c-C(CH2CH)CHCHCHCH/Ir(100) by r2SCAN+rVV10//rev-vdW-DF2 (remark: the same calculation in rev-vdW-DF2 missed its lab check) -> formation energy (against CH4(g) and H2(g)) 4.74 eV